Simulation summary

DFT-r2SCAN run on CuAl2-type Ta2Ni (#140), Ag_Ni, 1 in 8 finished: substitution energy = 2.47 eV
AM05 run on Au2AgSn (#123), Cd_Ag, 1 in 8 (remark: doubtful: it includes the strain energy of another functional's geometry) finished: substitution energy = -0.11 eV
SevenNet-l3i5 (machine-learned potential) run on RbYbO2 (#166), N_O, 1 in 14 finished: substitution energy = 4.51 eV
DFT (LDA) run on Ge9Si5 (#8), Al_Ge (site 2 of 9), 1 in 27 (remark: doubtful: it includes the strain energy of another functional's geometry) finished: substitution energy = 0.33 eV